[r2SCAN+rVV10] vitreous Si₄O₅N₂, reaction Si-N + HBr → Si-Br + H-N of one molecule with one Si-N bond, one site chosen for a low TS energy: bond length 1.75 Å, Si under attack bound to 2 O and 2 N, departing N bound to 3 Si at 115° and 129° from the bond (remark: a learned potential made the glass): ZPE(pre-reaction complex) − ZPE(free molecule) − ZPE(empty glass) = 0.04 eV
[r2SCAN+rVV10] vitreous La₂Si₂O₇, reaction Si-O + HF → Si-F + H-O of one molecule with one Si-O bond, local geometry of one site picked for a low-energy final state: 1.64 Å bond from the attacked Si (4 O ligands) to the leaving O (bound to 1 Si and 2 La, angles to the bond 96° and 108°) (remark: a learned potential made the glass; other bonds change too): ZPE(pre-reaction complex) − ZPE(free molecule) − ZPE(empty glass) = 0.03 eV, reaction-energy zero-point correction ΔZPE (free gas and pristine glass as reference) = 0.09 eV
[r2SCAN+rVV10] vitreous ZrO₂, reaction Zr-O + H2S → Zr-SH + H-O of one molecule with one Zr-O bond, at one Zr–O–Zr linkage of 146°, 1.96 Å breaking bond selected for a low-energy final state, target Zr bonded to 6 O, leaving O to 2 Zr (remark: a learned potential made the glass; other bonds change too): ZPE(pre-reaction complex) − ZPE(free molecule) − ZPE(empty glass) = 0.15 eV, zero-point energy (ZPE) contribution to the transition state energy, referenced to the isolated molecule and the empty glass = 0.03 eV, reaction-energy zero-point correction ΔZPE (free gas and pristine glass as reference) = 0.19 eV
[r2SCAN+rVV10] vitreous GeS₂, reaction Ge-S + H2 → Ge-H + H-S of one molecule with one Ge-S bond, attack at the Ge of one GeS4 unit, 2.22 Å bond taken as typical, leaving S shared by 2 Ge with a bridging angle of 106° (remark: a learned potential made the glass): ZPE(pre-reaction complex) − ZPE(free molecule) − ZPE(empty glass) = 0.05 eV, zero-point energy (ZPE) contribution to the transition state energy, referenced to the isolated molecule and the empty glass = 0.06 eV, reaction-energy zero-point correction ΔZPE (free gas and pristine glass as reference) = 0.15 eV